Simulation summary

ωB97M-V//PBE0-D3(BJ) in PySCF run on gas-phase reaction HfCl3(O2CH) → HfHCl3 + CO2 (remark: not checked against measurements) finished: reaction enthalpy at 298 K = 181.4 kJ/mol
transition-state theory on ωB97M(2)//PBE0-D3(BJ) run on gas-phase reaction SnH3(iBu) → SnH4 + Me2C=CH2 (remark: not checked against measurements) finished: log10 of the high-pressure rate constant in s⁻¹ (200 °C) = -22.5, log10 of the high-pressure rate constant in s⁻¹ (300 °C) = -16.3, log10 of the high-pressure rate constant in s⁻¹ (400 °C) = -11.9
ωB97M(2)//PBE0-D3(BJ) run on gaseous CoCl2(AsH3) finished: energy of the broken-symmetry doublet relative to the quartet = 41.1 kJ/mol
HSE06-D3(BJ)//r²SCAN+rVV10 with a ωB97M-V cluster correction run on methylated amorphous SiO2 (a model of SiOCH), with 2.8 Si-CH3 and 1.4 OH per nm², reaction O-H* + WCl5 → O-WCl4* + HCl, 1.45 nm² cell (remark: not checked against measurements; one patch of a glass that a learned potential made; the slab may have a lower form) finished: reaction energy (from the separated reactants to the adsorbed products) = -0.88 eV, reaction energy (from the separated reactants to the separated products) = -0.70 eV, desorption energy of the gaseous product = 0.18 eV
PBEsol (partly with r²SCAN force constants) + T-matrix and Boltzmann transport run on diamond cubic Si (space group Fd-3m), interstitial Ti, charge +1, 3 unpaired electrons, no free-carrier scattering, 1e20 defects/cm³ (remark: the same calculation in r2SCAN missed its lab check on dopants that give free carriers; leaves out scattering by the defect's spin or reorientation) finished: lattice thermal conductivity at 200 K = 127 W/(m K), lattice thermal conductivity at 400 K = 62.3 W/(m K), lattice thermal conductivity at 600 K = 42.0 W/(m K)
HSE06 on r²SCAN geometries run on copper interstitial in methylated silica glass (SiCOH) with two methyls per three silicon atoms, Fermi level at the middle of the band gap (remark: not checked against measurements; the glass is a bond-switching model) finished: most stable charge state = 1 e
r²SCAN+rVV10 run on amorphous Al₂O₃ with 7.2×10¹⁴ OH/cm², reaction Ru(tmm)(CO)3 → Ru(tmm)(CO)2* + CO (Ru(tmm)(CO)3 = tricarbonyl(trimethylenemethane)ruthenium) at a full inhibitor layer of bis(dimethylamino)dimethylsilane (bound by SiMe2(NMe2)2 + H* → SiC4H12N* + C2H7N; 1.8 per nm²), less one molecule per cell,, supercell area of 1.11 nm² (remark: an unconfirmed saddle; one patch of a glass that a learned potential made; the slab has a lower form) finished: reacting Ru-O distance at the transition state = 2.67 Å, reacting Ru-C distance at the transition state = 2.51 Å
r2SCAN meta-GGA run on TiSi(100)-Ti (FeB prototype), flat clean surface, as-cut spacing of 0.86 Å from the top layer to the (Si) layer below, primitive surface cell finished: relaxation of the top interlayer spacing (negative if it contracts) = -61.9 %
r²SCAN-D4//ωB97X-D3(BJ) run on gas-phase electron-impact dissociative ionization SiBrI + e⁻ → I⁺ + SiBr + 2e⁻ (remark: not checked against measurements) finished: thermochemical threshold energy at 0 K = 13.30 eV
transition-state theory on r²SCAN+rVV10 run on wurtzite-structure (B4) CoO(0001) with 5.7 bridging OH per nm², standing in for the native oxide of cobalt, MoCl5 adsorbed on a full inhibitor layer of aniline (bound by aniline + OH* → C6H6N* + H2O; 3.6 per nm²), 10 Pa gas pressure, 1.40 nm² cell (remark: not checked against measurements; it binds more strongly between the inhibitors; the adsorbed precursor is ionized, so this holds only at about one per cell; with estimated vibrations) finished: log10 of the equilibrium fractional coverage by the intact molecule, ignoring reactions (400 °C) = -0.1
B2GP-PLYP-D3(BJ)//ωB97X-D3(BJ) run on the gas-phase dissociation WBr3 → WBr2 + Br (remark: not checked against measurements) finished: bond dissociation energy at 0 K = 3.93 eV
ωB97M-V//ωB97X-D3(BJ) run on breakup of the free Au(OH)⁺ cation into a neutral Au atom and the fragment ion OH⁺ (remark: not checked against measurements) finished: dissociation energy at 0 K = 5.55 eV
RPBE on r²SCAN geometries run on molybdenum monocarbide (space group P6̄m2), Co interstitial migration finished: magnetic moment of Co (at the transition state) = 0.0 μB
HSE06 on r²SCAN geometries run on amorphous indium zinc oxide with an atomic In:Zn ratio of 1:1, O atom (bonded to 3 In and 1 Zn; 2.73 Å from the defect) at an O vacancy holding one H (charge -1; as H on metal; the missing O was bonded to 4 In; nearest metals In at 1.9 Å, In at 2.1 Å, In at 2.3 Å, In at 2.6 Å and Zn at 3.1 Å) (remark: such values missed their lab check; a learned potential made the glass; it may ionize in a larger cell; metals trap two of the electrons, and in HSE06 such forms are almost never as stable as charge +1) finished: quadrupole coupling C_Q of ¹⁷O = 2.08 MHz
CCSD(T)//ωB97X-D3(BJ) run on the gas-phase dissociative electron attachment e⁻ + BH2(OH2) → BH(OH2)⁻ (as loosely held pieces) + H (remark: not checked against measurements; the neutral has a lower form) finished: thermochemical threshold energy at 0 K = 0.13 eV
transition-state theory on HSE06-D3(BJ)//r²SCAN+rVV10 run on amorphous HfO₂ with 6.7×10¹⁴ OH/cm², reaction O-H* + Hf(NMe2)4 → O-Hf(NMe2)3* + HNMe2 (Hf(NMe2)4 = tetrakis(dimethylamido)hafnium) at a full inhibitor layer of benzenethiol (bound by PhSH + OH* → C6H5S* + H2O; 4.2 per nm²), less one molecule per cell,, 10 Pa gas pressure, 1.19 nm² cell (remark: not checked against measurements; a surface atom is drawn up, over an unknown barrier; from a constrained structure, not a true saddle; one patch of a glass that a learned potential made; the separated products may be too high; with estimated vibrations) finished: log10 of the net rate per site in s⁻¹, ignoring competing reactions (150 °C) = -13.1, log10 of the net rate per site in s⁻¹, ignoring competing reactions (250 °C) = -11.6, log10 of the net rate per site in s⁻¹, ignoring competing reactions (350 °C) = -10.6
r²SCAN + harmonic transition-state theory run on HfN (space group Fm-3m), O migration by the interstitial mechanism (remark: not checked against measurements; most of the impurity would be trapped at vacancies, so a measured diffusivity would be lower) finished: log10 of the diffusivity in m²/s (100 °C) = -38.4, log10 of the diffusivity in m²/s (400 °C) = -23.8, log10 of the diffusivity in m²/s (800 °C) = -17.1, activation energy of diffusion (Arrhenius slope at 400 °C) = 2.43 eV, log10 of the diffusion prefactor D0 in m²/s (400 °C) = -5.7
DFT (PBEsol) run on boundary self-diffusion in fcc Cu along the Σ5 (210)[001] STGB (remark: the same calculation in r2SCAN missed its lab check) finished: migration barrier of the Cu vacancy (along [001]) = 0.30 eV, migration barrier of the Cu vacancy (along [1-20]) = 0.32 eV, migration barrier of the Cu self-interstitial (along [001]) = 0.50 eV, migration barrier of the Cu self-interstitial (along [1-20]) = 0.76 eV
PBEsol on HSE06 geometries run on InGaZnO4 (space group P2/m), vacancy of In next to interstitial H, Ga and Zn ordered in rows, charge -1, spin 1/2, on the In site with 6 O at a mean 2.19 Å, about Cs symmetry, nucleus: H with 1 O at 0.97 Å, part of the defect, 3.57 Å from the atom with the most spin finished: isotropic ¹H hyperfine coupling a = -0.02 MHz, axial ¹H hyperfine coupling b (A∥ = a + 2b) = 1.10 MHz, net spin on the atom (in its Voronoi cell) = -0.001 electrons
one-shot HSE06 on r²SCAN+rVV10 orbitals and geometries run on a free-standing (111) film of 5 cation layers cut from cubic (fluorite, Fm-3m) CeO2, with 7 H2O taken up on each face per 51 Å² cell (remark: not checked against measurements; some molecules are loosely bound and turn easily; sensitive to the arrangement of H) finished: change in ionisation energy from the bare film (from the bulk band edge, mean of both faces) = -0.67 eV
r2SCAN meta-GGA run on amorphous In-Ga oxide (In:Ga = 1:1), In atom (bonded to 6 O; 3.83 Å from the defect) at interstitial H (charge -1; as H on metal; nearest metals In at 1.8 Å, Ga at 2.1 Å, In at 2.3 Å, Ga at 3.3 Å and In at 3.4 Å) (remark: such values missed their lab check, which had only other elements; a learned potential made the glass; usually not the lowest form at this charge) finished: quadrupole coupling C_Q of ¹¹⁵In = -261 MHz, field-gradient asymmetry η = 0.56
a mean-field microkinetic model on r²SCAN+rVV10//rev-vdW-DF2 (worse than guessing on published processes) run on thermal atomic layer deposition of MoSi₂ from Mo(C₆H₆)₂ followed by SiH₃CH₃ on the Si-terminated (112) surface of tetragonal MoSi₂, doses: 10 Pa for 2 s then 100 Pa for 10 s, with 5 s purges (remark: this model missed its lab check; the model has no sink for the precursor's carbon, so any that stays limits growth; saturation is unsure, as dense layers rebuild the surface; no growth of MoSi2, with solid SiC favoured; that may be false, as this functional puts deposition too far uphill; the lack of growth may be false, as a ligand can't leave in the model) finished: net Mo growth per cycle (100 °C) = 0.00 atoms/nm², net Si growth per cycle (100 °C) = 0.00 atoms/nm², net Mo growth per cycle (200 °C) = 0.00 atoms/nm², net Si growth per cycle (200 °C) = 0.00 atoms/nm²
HSE06 on r²SCAN geometries run on amorphous form of In₂O₃, In atom (with a share of the trapped electrons; neighbours O at 2.16, 2.20, 2.27 and 2.33 Å; nearest metal In at 2.85 Å; 4.42 Å from the defect) at interstitial H (charge -1; as a hydroxyl; nearest metals In at 2.2 Å, In at 2.4 Å, In at 2.5 Å, In at 3.0 Å and In at 3.4 Å) (remark: such values missed their lab check, which had only other elements; a learned potential made the glass; it may ionize in a larger cell; metals trap two of the electrons, and in HSE06 such forms are almost never as stable as charge +1) finished: quadrupole coupling C_Q of ¹¹⁵In = -218 MHz, field-gradient asymmetry η = 0.32
rev-vdW-DF2 run on NH₂/H-terminated AlN(101̄0) (one NH₂ on each surface Al, one H on each surface N), band of the N-H stretch of hydrogen-bonded NH bonded to three Al (one mode per cell) at the reacting site after the step N-H* + HfCl4 → N-HfCl3* + HCl, simulation cell of 0.9 nm² (remark: the product may have lower forms) finished: mean length of the stretching bonds = 1.051 Å
HSE06 on r²SCAN geometries run on tantalum diboride (space group P6/mmm), Co interstitial migration (remark: not checked against measurements; a hybrid on so coarse a k-mesh is unreliable in a metal) finished: migration barrier (within the (001) plane) = 3.12 eV
PBE0-D3(BJ)//ωB97X-D3(BJ) run on abstraction RhCl(CO)₂(g) + CH₃(g) → Rh(CO)₂(g) + CH₃Cl(g) (remark: the same calculation in ωB97M-V missed its lab check on transition metals' reaction enthalpies) finished: reaction enthalpy at 298 K = 12.3 kJ/mol
dielectric-dependent range-separated hybrid r²SCAN run on Mo on W's site in free-standing monolayer 2H-WTe2 finished: most stable charge with Fermi level in mid gap = 0.00 e, only stable charge = 0.00 e
RPBE run on Nb (space group Im-3m), Re on Nb's site next to a vacancy of Nb, in the lowest form on its migration path (remark: the same calculation in PBEsol missed its lab check) finished: lowest principal value of the elastic dipole (positive if it expands the crystal) = -12.3 eV, middle principal value of the elastic dipole (positive if it expands the crystal) = -12.3 eV, highest principal value of the elastic dipole (positive if it expands the crystal) = -12.0 eV
PBEsol + spin-orbit coupling + Landauer transport run on MnP-type NiSi(010) / CsCl-type IrAl(110) junction, written bottom/top, 4:9 surface unit cells matched, mismatch strain up to 1.9%, each crystal twisted by 9° from the previous one (close-packed rows) (remark: the same calculation in r2SCAN missed its lab check on sharp joins of pure metals; an idealized interface) finished: specific resistance = 4.37 fΩ m², mean electron reflection probability (incident from the lower NiSi) = 74.6 %, mean electron reflection probability (incident from the upper IrAl) = 50.1 %, Landauer conductance per area = 0.1427 ×10¹⁵ S/m²
harmonic transition-state theory on RPBE//rev-vdW-DF2 run on SiI₃CH₂CHCH₂(ads) → CH₂CHCH₂(ads) + SiI₃(ads) on CoSi₂(111) with Si termination finished: log10 of the backward rate constant in s⁻¹ (300 °C, per site at unit coverages) = -3.5, log10 of the reaction probability per collision from the gas (300 °C) = -22.0
detailed balance with unit sticking on optB88-vdW//rev-vdW-DF2 run on Al(N,N'-dimethylacetamidinate)Cl₂ fragment on Al/Sc-terminated Al₃Sc(111), Me-amd: N,N'-dimethylacetamidinate (remark: the same calculation in rev-vdW-DF2 missed its lab check on binding energies; a pose with a barely broken bond is lower; some starts fell apart, so it may be short-lived) finished: log10 of the desorption rate constant in s⁻¹ (200 °C) = 3.0, log10 of the desorption rate constant in s⁻¹ (300 °C) = 5.7, log10 of the desorption rate constant in s⁻¹ (400 °C) = 7.7
r²SCAN + T-matrix and Boltzmann transport run on 3C-silicon carbide, Se_C center, charge state +2, free-carrier scattering neglected, defect concentration 1 × 10²⁰ cm⁻³ (remark: this method missed its lab check on dopants that give free carriers; the defect's scattering is probably a little low; may not be converged in the phonon mesh) finished: lattice thermal conductivity at 200 K = 305 W/(m K), lattice thermal conductivity at 400 K = 171 W/(m K), lattice thermal conductivity at 600 K = 123 W/(m K)